Simulation summary

Crystal & Space group & Theory & Absorption of a small sphere in water (400 to 700 nm) [μm²/μm³] & Absorption of a small sphere in water (700 to 1350 nm) [μm²/μm³] \\
\hline
Th6Cd7 & Pbam & DFT-r2SCAN & 13 & 2.7 \\
Nb$_{3}$Ru & No. 225 & DFT-r2SCAN & 9.4 & 2.4 \\
Ca$_{2}$Mg$_{3}$Pd$_{4}$ & No. 64 & DFT-r2SCAN & 30 & 4.5 \\
Sr$_{2}$Rh$_{3}$CuZn$_{4}$ & No. 115 & DFT-r2SCAN & 21 & 5.6 \\
PdRh$_{2}$Te$_{2}$ & No. 72 & DFT-r2SCAN & 16 & 4.5 \\
Nb$_{12}$Sn$_{3}$Sb & No. 47 & DFT-r2SCAN & 11 & 3.9 \\
RhIrCu & No. 186 & DFT-r2SCAN & 10 & 1.9 \\
Ca$_{5}$LaAg$_{6}$ & No. 65 & DFT-r2SCAN & 41 & 10 \\
Hf$_{2}$Rh$_{3}$Ir$_{3}$ & No. 47 & DFT-r2SCAN & 12 & 4.0 \\
Y5Mg4Al4 & I4/m & DFT-r2SCAN & 20 & 5.7 \\
Gd$_{3}$NiSi$_{2}$ & No. 62 & DFT-r2SCAN & 16 & 5.7 \\
Rh4ZnGe2 & P4/mmm & DFT-r2SCAN & 17 & 7.4 \\